Simulation summary

RbAlPBr (space group Cc), +1.5% biaxial strain in the (100) plane by vdW-DF-C09 (remark: doubtful) → electron band mass 0.28 m_0
silver tantalate (space group #167), +0.75% uniaxial deformation along [0001] by GGA-PBEsol → electron band mass 0.45 m_0
NaBiZr$_2$O$_6$ (space group #99) by GGA-PBE → electron band mass 1.02 m_0
Sn$_2$GeSiO$_8$ (space group #35) by GGA-PBEsol → electron band mass 0.23 m_0
cesium hexafluorosilicate (space group #225), in the Tl$_2$SiF$_6$ lattice by LDA → electron band mass 0.48 m_0
Ca$_4$ZrO$_6$ (space group #167) by GGA-PBEsol (remark: doubtful) → electron band mass 1.36 m_0
Sr2HfSnO6 (space group I4/m) by RPBE → electron band mass 0.40 m_0
SnPbZr2O6 (space group Pmm2), +1.5% uniaxial strain along [010] by LDA → electron band mass 0.37 m_0
Ge5SnN8 (space group Pm) by GGA-PBE → electron band mass 0.20 m_0
CsLiNb$_2$O$_6$ (space group #123) by r²SCAN (remark: doubtful) → electron band mass 0.42 m_0
CdHgI$_4$ (space group #12) by GGA-PBE → electron band mass 0.45 m_0
BaPb$_2$As$_2$O$_8$ (space group #1) by GGA-PBE → electron band mass 0.52 m_0